Calculated properties

- W [Im-3m], (111) surface, 7.3 Å film: PBEsol electronic density of states near the Fermi level (within about 0.2 eV) 0.918 states/eV per atom
- CoAg(112̄0) slab [P6̄m2], film thickness 8.0 Å: PBEsol electronic density of states near the Fermi level (within about 0.2 eV) 1.105 states/eV per atom, spin polarization near E_F -64.02 %, maximum site-projected spin moment 1.848 Bohr magnetons
- PtNiGeSi(010) slab [P2₁/m], film thickness 3.5 Å: PBEsol (remark: doubtful) electronic density of states near the Fermi level (within about 0.2 eV) 0.361 states/eV per atom
- chromium monosilicide (CrSi) [P2₁3], (001) surface plane, film thickness 6.9 Å: PBE (remark: doubtful) electronic density of states near the Fermi level (within about 0.2 eV) 0.767 states/eV per atom, spin polarization near E_F 11.81 %, maximum site-projected spin moment 1.791 Bohr magnetons
- MnFe5 [C2/m], (100) surface, 3.4 Å film: WC electronic density of states near the Fermi level (within about 0.2 eV) 1.406 states/eV per atom, spin polarization near E_F -0.28 %, maximum site-projected spin moment 2.572 Bohr magnetons
- Pb₃GeSn₂(112̄0) slab [P3m1], film thickness 9.5 Å: PBE (remark: doubtful) electronic density of states near the Fermi level (within about 0.2 eV) 0.308 states/eV per atom
- Hf3S2Se2Te2 [C2/m], sheet, 1 layer: LDA (remark: doubtful) electronic density of states near the Fermi level (within about 0.2 eV) 0.152 states/eV per atom
- copper indium oxide (CuInO₂) [P3m1]: PBEsol electronic density of states near the Fermi level (within about 0.2 eV) 0.419 states/eV per atom, average Fermi velocity 1.904 10⁵ m/s